Simulation summary

ωB97M(2)//PBE0-D3(BJ) run on gas-phase reaction SnH3(NEt2) → SnH3 + NEt2 (remark: not checked against measurements) finished: bond dissociation enthalpy at 298 K = 254.7 kJ/mol
HSE06-D3(BJ)//r²SCAN+rVV10 run on (001)-oriented CuCl2 surface, reaction Cu(C2H5)* + Cl* + C2H6(g) → Cu(C2H5)2* + HCl(g) at a top Cu atom (originally bonded to 4 Cl), 1.67 nm² surface cell (remark: not checked against measurements; a lower magnetic state may exist; a state may be metastable; an electron also moves, which the equation doesn't show; its electronic state is in doubt) finished: reaction energy of the ligand's uptake = 1.70 eV
r²SCAN+rVV10 run on TiO2 (rutile), (101) epitaxial film at a biaxial misfit strain of -1%, P21/c phase (remark: not checked against measurements) finished: share of O in the valence band edge = 0.98, share of Ti in the conduction band edge = 0.97
r²SCAN+rVV10 run on titanium-doped tetragonal-phase Hf0.5Zr0.5O2 (P42/nmc), doping level 6.25% of cation sites, in-plane lattice fixed to the polar phase's (001) plane at -1% biaxial strain, most stable orientation of this phase, one Hf15Zr15Ti2O64 special quasirandom structure (remark: not checked against measurements) finished: theoretical band gap (counting any defect levels) = 3.86 eV
r²SCAN run on amorphous InGaZnO4, O atom (bonded to 1 In, 1 Ga and 2 Zn; 3.32 Å from the defect) at an O vacancy holding one H (charge -1; as H on metal; the missing O was bonded to 3 In and 1 Zn; nearest metals Zn at 1.6 Å, In at 1.9 Å, In at 2.4 Å, In at 2.4 Å and Ga at 3.5 Å) (remark: such values missed their lab check; a learned potential made the glass; metals trap two of the electrons, and in HSE06 such forms are almost never as stable as charge +1) finished: quadrupole coupling C_Q of ¹⁷O = 2.15 MHz, field-gradient asymmetry η = 0.58
HSE run on low quartz (O2Si), arsenic replacing oxygen, spin magnetic moments of 0 and 1 μB in charge states +3 and +2, respectively (remark: it has rearranged away from the named sites; an unsure charge correction; a lower state was found; such values missed their lab check) finished: emission width at 0 K (electron capture at charge +3) = 0.60 eV
r²SCAN+rVV10 run on orthorhombic Pca2₁ ZrO2, (111) layer biaxially strained by +3% finished: mean Bader charge of Zr = 2.69 e, mean Bader charge of O = -1.35 e
ωB97M-V//r²SCAN+rVV10 run on (10-14)-oriented MgCl2 surface, reaction Mg* + Cl* + HI(g) → MgI* + HCl(g) at a top Mg atom (originally bonded to 5 Cl), 1.56 nm² surface cell (remark: not checked against measurements) finished: reaction energy of the ligand's uptake = 0.09 eV